compound	space group	case	theory	remark	result
(11-20) BaAgSi surface	P63/mmc, No. 194	6.6 Å film	r2SCAN+SOC	-	work function 2.94 eV
Sn3Ge8Si	P3m1, No. 156	Ga(Si) defect, 1 in 4	DFT (r2SCAN)	doubtful	substitution energy -0.32 eV
Hf2Pt2S3Se5	-	Br substituting for S (site 1 of 3) in a sheet, 1 in 9	r2SCAN+D3(BJ)-ATM	-	work function 5.19 eV
Fe2Pt9Zn	P4/mmm	neutral Pt vacancy (site 1 of 4), 48-atom cell	DFT (r2SCAN)	-	mean outward shift of the defect site's first shell of neighbours -0.053 Å; largest shift of a host atom 0.086 Å
Fe3Ir	Fm-3m	-	DFT (PBEsol)	-	density of states within about 0.4 eV of the Fermi level 0.900 states/eV per atom; spin polarisation near the Fermi level 2.48 %; largest spin moment on one atom 2.700 μB
SrY3Zn4	P4/mmm, No. 123	neutral Sr(Y) defect (site 1 of 3), 32-atom cell, from the pure elements	r2SCAN+SOC	doubtful: it includes the strain energy of another functional's geometry	defect formation energy 0.62 eV
(010) KGeF2Cl surface	P21/m, No. 11	8.8 Å film	hybrid DFT (HSE06)	-	surface energy 0.11 J/m2
SrAg5In	I-4m2, No. 119	-	SevenNet-0 (machine-learned potential)	without LO-TO splitting	top optical phonon 165 cm-1
CrZn6	I4/mmm, No. 139	In(Zn) defect (site 1 of 2), 1 in 24	hybrid DFT (HSE06)	-	density of states within about 0.4 eV of the Fermi level 0.256 states/eV per atom; net spin moment of the cell 0.093 μB; largest spin moment on one atom 3.370 μB
K4Ta3NbO12	Im-3m, No. 229	vanadium atom occupying a Ta lattice site, 1 in 6	DFT (r2SCAN)	-	lattice constant a 7.981 Å; mean distance from the doped site to its 6 nearest neighbours 1.950 Å; change in volume per atom -0.101 %
(110) MoMnFeAl surface	F-43m, No. 216	4.1 Å film	PBEsol+DMFT	-	largest lasting moment of a d shell in the paramagnet 2.246 μB; largest instantaneous moment of a d shell 2.820 μB
SrCaMgP2	Cmc21, No. 36	-	DFT (r2SCAN)	-	volume 24.9 Å³/atom
Tl2SeBr6	I4/m, No. 87	-	PET-OMat-S (machine-learned potential)	-	volume 33.8 Å³/atom
Sn3Ge5	Cm, No. 8	neutral V(Ge) defect (site 2 of 5), 32-atom cell, Ge-rich	WC	doubtful: it includes the strain energy of another functional's geometry	defect formation energy 1.19 eV
(10-10) PdAuIn2 surface	P-3m1, No. 164	10.9 Å film	BEEF-vdW	-	density of states within about 0.2 eV of the Fermi level 0.501 states/eV per atom
NaMoTl2F6	Fm-3m, No. 225	-	r2SCAN+rVV10	-	largest spin moment on one atom 1.963 μB